Simulation summary

tetragonal Bi₂Ba₄S (space group I4/mmm, No. 139) by hybrid DFT (HSE06) → theoretical lowest direct bandgap 0.978 eV, reciprocal of the direction-averaged inverse hole effective mass 0.369 m0
rhombohedral Ag₃Pt₄ (space group R3, No. 146) by DFT (r2SCAN) → volume 16.0 Å3/atom